{"compound": "interstitial O near the interface of monoclinic HfO2(001) on amorphous SiO2", "system": "0.1 Å into the amorphous SiO2 from interface 2, bonded to 2 Si at charge 0, bonded to 2 Si at charge -2, Fermi level at the VBM of monoclinic HfO2, against O2 molecules", "method": "HISS", "remark": "one site in one model; the defect moves or rebonds away from this site; its depth differs with its charge; not checked against measurements", "defect formation energy E_f for q = -1 [eV]": 4.39}
{"compound": "SiHI2* on Mo3Si(110) (Si-terminated) with 14.8 F per nm² pre-adsorbed", "system": "surface cell area 1.35 nm²", "method": "rev-vdW-DF2", "remark": "this method missed its lab check on clean surfaces; the surface itself rearranges; the layer rearranges into a higher form than its reference, and a lower one may exist; the layer has a lower arrangement that the search missed; may include a further rebuilding of the surface", "ΔE_form with HI, SiH4 and H2 gases as the energy reference [eV]": -1.45}
{"compound": "HfCp2N adsorbed on Hf/N-terminated HfN(100)", "method": "optB88-vdW//rev-vdW-DF2", "remark": "the same calculation in rev-vdW-DF2 missed its lab check; an adsorbate's ring lies on the surface, and has nearly left its metal", "formation energy taking Hf(s), CH4(g), NH3(g) and H2(g) as the reference states [eV]": 7.42}
{"compound": "SiBr2CH3(ads) on the mixed Sc–Si termination of ScSi(010) (unit cell edges c < a < b)", "method": "RPBE//rev-vdW-DF2", "remark": "the same calculation in rev-vdW-DF2 missed its lab check; some starts fell apart, so it may be short-lived", "E_form using CH4, SiH4, HBr and H2 gases as references [eV]": -2.06}
{"compound": "one F atom replacing one O atom in amorphous Ga-Zn oxide (Ga:Zn atomic ratio 1:1)", "system": "O site originally coordinated by two Ga (1.86, 1.87 Å) and one Zn (1.93 Å), Fermi level at the CBM, referenced to ½F2 and ½O2", "method": "r²SCAN", "remark": "a learned potential made the glass; not checked against measurements; one site in one model", "E^f (q = +1) [eV]": -0.75}
{"compound": "interstitial O near the interfaces of HfO2 on an interfacial SiO2 layer on Si(001)", "system": "0.1 Å into the amorphous SiO2 from interface 2, the first interface of SiO2 with HfO2, bonded to 1 Hf + 1 O + 1 Si at charge 0, bonded to 1 Hf + 1 Si at charge -2, Fermi level at the VBM of Si, against O2 molecules", "method": "r²SCAN", "remark": "one site in one model; the defect moves or rebonds away from this site; its depth differs with its charge; not checked against measurements", "defect formation energy E_f for q = -2 [eV]": -2.57}
{"compound": "a Si vacancy near the interface of SiO2 on Si0.75Ge0.25(110) strained to Si", "system": "0.8 Å into the Si0.75Ge0.25 from interface 1, at a site bonded to 1 O + 3 Si, Fermi level at the VBM of Si0.75Ge0.25, against Si", "method": "HISS", "remark": "one site in one model; includes a wider rearrangement of the stack; not converged with the cell's size; not checked against measurements", "defect formation energy E_f for q = +2 [eV]": 2.66}
{"compound": "NiCp adsorbed on Si-terminated NiSi2(111) precovered with 15.6 Si per nm²", "system": "surface cell area 1.15 nm²", "method": "r2SCAN+rVV10//rev-vdW-DF2", "remark": "the same calculation in rev-vdW-DF2 missed its lab check on clean surfaces", "formation energy relative to Ni(s), CH4(g) and H2(g) [eV]": 5.78, "ΔΔE_ads vs. clean surface (positive = weaker binding) [eV]": 0.51}
{"compound": "oxygen vacancy (V_O) close to the interface between amorphous La2O3 and amorphous SiO2", "system": "1.5 Å into a-La2O3 from interface 2, 4 La neighbors, EF = E_VBM(a-La2O3), O2 molecule reference", "method": "r²SCAN", "remark": "one site in one model; a lower electronic state wasn't relaxed; not converged with the cell's size; not checked against measurements", "defect formation energy E_f for q = 0 [eV]": 6.26}
{"compound": "atomic H on Ni2Si(100) (δ phase, axes b < a < c, Ni-terminated) precovered with 5.7 CO per square nanometre", "system": "surface cell area 1.05 nm²", "method": "optB88-vdW//rev-vdW-DF2", "remark": "the same calculation in rev-vdW-DF2 missed its lab check on clean surfaces", "formation energy with H2(g) as the reference state [eV]": -0.13, "ΔΔE_ads vs. clean surface (positive = weaker binding) [eV]": 0.08}
{"compound": "interstitial H near the interface of ZrO2/SiO2 on Si(001)", "system": "0.7 Å into the amorphous SiO2 from interface 1, the upper (001) face of Si against SiO2, bonded to 2 Si at charge +1, bonded to 1 Zr at charge -1, Fermi level at the VBM of Si, against H2 molecules", "method": "HSE", "remark": "one site in one model; its rebonding leaves an atom further out short of a bond; not checked against measurements", "defect formation energy E_f for q = 0 [eV]": 1.29}
{"compound": "O vacancy close to the Si(111)/SiO2 interface", "system": "2.4 Å into the amorphous SiO2 from interface 1, site bonded to 2 Si, EF at the VBM of Si, vs. O2 molecules", "method": "HISS", "remark": "one site in one model; the carrier is trapped on other atoms nearby; its rebonding leaves an atom further out short of a bond; not checked against measurements", "defect formation energy E_f for q = +1 [eV]": 6.15}
{"compound": "H_O (one H on an O site) in amorphous In-Sn-Zn oxide with In:Sn:Zn = 4:1:1", "system": "site average, EF at the conduction-band edge, referenced to ½O2 and ½H2", "method": "r²SCAN", "remark": "a learned potential made the glass; not checked against measurements; some of its traps are shallow in r2SCAN, and may ionise in a larger cell; at some sites another trap is over 1 eV lower", "E^f (q = -1) [eV]": 5.08}
{"compound": "vacant Al site close to the coherent, pseudomorphic Al0.5Ga0.5N/GaN(0001) interface", "system": "1.6 Å into the Al0.5Ga0.5N from interface 1, the Ga face, (0001), of GaN against Al0.5Ga0.5N, at a site bonded to 4 N, Fermi level at the VBM of GaN, against fcc Al", "method": "HSE", "remark": "one site in one model; a hybrid's energy for a metal is a doubtful reference; not checked against measurements", "defect formation energy E_f for q = 0 [eV]": 9.63, "defect formation energy E_f for q = -1 [eV]": 10.99, "defect formation energy E_f for q = -2 [eV]": 12.74, "defect formation energy E_f for q = -3 [eV]": 14.86}
{"compound": "HCO adsorbate on Ir(111) predosed with 1.9 hfac per square nanometre", "system": "1.61 nm² cell, hfac: hexafluoroacetylacetonate", "method": "RPBE//rev-vdW-DF2", "remark": "the same calculation in rev-vdW-DF2 missed its lab check on clean surfaces", "ΔE_form with CH4, H2O and H2 gases as the energy reference [eV]": 2.01}
{"compound": "a-InGaZnO4 with interstitial Cl", "system": "at a site hosting a chloride anion at q = -1, Cl coordinated to two Zn (2.42 Å, 2.45 Å), EF = EC, ½Cl2 reference", "method": "HSE06 (relaxed in HSE06)", "remark": "a learned potential made the glass; not checked against measurements; one site in one model; includes a lasting rearrangement of the glass", "E^f (q = -1) [eV]": -0.89}
{"compound": "near-interface oxygen interstitial in a-SiO2/ML-MoS2", "system": "0.1 Å into the monolayer MoS2 from interface 1, bonded to 1 S at charge 0, bonded to 1 S at charge -2, Fermi level at the VBM of monolayer MoS2, against O2 molecules", "method": "HISS", "remark": "one site in one model; not checked against measurements", "defect formation energy E_f for q = 0 [eV]": -0.58}
{"compound": "Rh(cyclo[CH2CHCHCHCHCH])(EtCp)* on Rh(100)", "method": "optB88-vdW//rev-vdW-DF2", "remark": "the same calculation in rev-vdW-DF2 missed its lab check; an adsorbate's ring lies on the surface, and has nearly left its metal; some starts fell apart, so it may be short-lived", "formation energy relative to Rh(s), CH4(g) and H2(g) [eV]": 9.05}
{"compound": "Al(dmap)(CH3) adsorbed on Al-terminated Ni2Al3(10-11)", "system": "dmap: 1-dimethylamino-2-propoxide", "method": "rev-vdW-DF2", "remark": "this method missed its lab check", "E_form (ref. Al(s), CH4(g), H2O(g), NH3(g), H2(g)) [eV]": 2.05}
{"compound": "adsorbed CH3CH2CH2C on Co/Si-terminated CoSi2(110)", "method": "optB88-vdW//rev-vdW-DF2", "remark": "the same calculation in rev-vdW-DF2 missed its lab check", "ΔE_form (ref. CH4(g) and H2(g)) [eV]": 2.72}
{"compound": "Zr(cyclo[CCHCHCHCH])Cp adsorbed on Al-terminated D023-ZrAl3(110)", "method": "optB88-vdW//rev-vdW-DF2", "remark": "the same calculation in rev-vdW-DF2 missed its lab check; an adsorbate's ring lies on the surface, and has nearly left its metal", "formation energy relative to Zr(s), CH4(g) and H2(g) [eV]": 8.61}
{"compound": "CHCHCHCC on η2-CuAl(001), Al/Cu termination, axes chosen so that b < c < a", "method": "optB88-vdW//rev-vdW-DF2", "remark": "the same calculation in rev-vdW-DF2 missed its lab check; the surface itself rearranges", "ΔE_form (ref. CH4(g) and H2(g)) [eV]": 6.66}
{"compound": "a Si vacancy near the interface of SiO2 on 4H-SiC(11-20)", "system": "2.3 Å into the 4H-SiC from interface 1, at a site bonded to 4 C, Fermi level at the VBM of 4H-SiC, against Si", "method": "HISS", "remark": "one site in one model; the defect moves or rebonds away from this site; not checked against measurements", "defect formation energy E_f for q = -1 [eV]": 9.98}
{"compound": "nitrogen vacancy near the interface of (1-100)-oriented GaN with SiO2", "system": "3.3 Å into the GaN from interface 1, at a site bonded to 4 Ga, Fermi level at the VBM of GaN, against N2 molecules", "method": "HSE", "remark": "one site in one model; not checked against measurements", "defect formation energy E_f for q = +3 [eV]": -0.67, "defect formation energy E_f for q = +2 [eV]": -0.05, "defect formation energy E_f for q = +1 [eV]": 0.49, "defect formation energy E_f for q = 0 [eV]": 3.52, "defect formation energy E_f for q = -1 [eV]": 6.57}
{"compound": "CH3C(CH2)NCHCH adsorbed on the (010) surface of NiSi with mixed Ni/Si termination (lattice parameters b < a < c)", "method": "rev-vdW-DF2", "remark": "this method missed its lab check", "ΔE_form with CH4, NH3 and H2 gases as the energy reference [eV]": 3.79}
{"compound": "boron interstitial close to the amorphous Al2O3/amorphous InGaZn4O7 interface", "system": "1.2 Å into the amorphous InGaZn4O7 from interface 1, bonded to 3 O at charge +3, bonded to 3 O at charge +1, Fermi level at the VBM of amorphous InGaZn4O7, against α-rhombohedral B", "method": "HISS", "remark": "one site in one model; not converged with the cell's size; its depth differs with its charge; not checked against measurements", "defect formation energy E_f for q = +3 [eV]": -10.94, "defect formation energy E_f for q = +2 [eV]": -5.30}
{"compound": "V_Si near the interface of HfO2/SiO2 on Si0.5Ge0.5(001) strained to Si", "system": "7.4 Å into the Si0.5Ge0.5 from interface 1, the upper (001) face of Si0.5Ge0.5 against SiO2, at a site bonded to 4 Si, Fermi level at the VBM of Si0.5Ge0.5, against Si", "method": "r²SCAN", "remark": "one site in one model; the defect moves or rebonds away from this site; its rebonding leaves an atom further out short of a bond; not checked against measurements", "defect formation energy E_f for q = -2 [eV]": 2.78}
{"compound": "oxygen interstitial close to the amorphous ZrO2/amorphous Al2O3 interface", "system": "depth 2.6 Å in amorphous Al2O3 measured from interface 2, bonds to 2 Al and 1 O in the +2 charge state and to 3 Al in the -2 state, Fermi energy at the VBM of a-ZrO2, referenced to molecular O2", "method": "HSE", "remark": "one site in one model; the defect moves or rebonds away from this site; its depth differs with its charge; not checked against measurements", "defect formation energy E_f for q = -1 [eV]": 3.34}
{"compound": "interstitially incorporated O close to where the Al2O3 film meets the 4H-SiC(0001) substrate", "system": "0.4 Å into the amorphous Al2O3 from interface 2, the C face, (000-1), of 4H-SiC against Al2O3, bonded to 1 Al + 1 C at charge +1, bonded to 1 Al + 1 C at charge 0, Fermi level at the VBM of 4H-SiC, against O2 molecules", "method": "r²SCAN", "remark": "one site in one model; not checked against measurements", "defect formation energy E_f for q = 0 [eV]": -1.41}
{"compound": "adsorbed SiH2Cl on the silicon-terminated (10-12) surface of NbSi2 already bearing 7.8 CH3O per square nanometer", "system": "surface cell area 1.53 nm²", "method": "r2SCAN+rVV10//rev-vdW-DF2", "remark": "the same calculation in rev-vdW-DF2 missed its lab check on clean surfaces; the surface itself rearranges", "ΔE_form with SiH4, HCl and H2 gases as the energy reference [eV]": -0.94, "ΔΔE_ads vs. clean surface (positive = weaker binding) [eV]": 0.91}
{"compound": "HCOO on CO/Mo(110) at a precoverage of 10.7 CO/nm²", "system": "surface cell area 1.12 nm²", "method": "rev-vdW-DF2", "remark": "this method missed its lab check on clean surfaces", "ΔE_form with H2O, CH4 and H2 gases as the energy reference [eV]": 0.88, "ΔΔE_ads vs. clean surface (positive = weaker binding) [eV]": 1.03}
{"compound": "dmap adsorbed on Al-terminated θ-CuAl2(001) precovered with 10.9 O per nm²", "system": "1.83 nm² cell, dmap: 1-dimethylamino-2-propoxide", "method": "r2SCAN+rVV10//rev-vdW-DF2", "remark": "the same calculation in rev-vdW-DF2 missed its lab check on clean surfaces; the surface itself rearranges; the layer has a lower arrangement that the search missed", "E_form using CH4, H2O, NH3 and H2 gases as references [eV]": 1.94}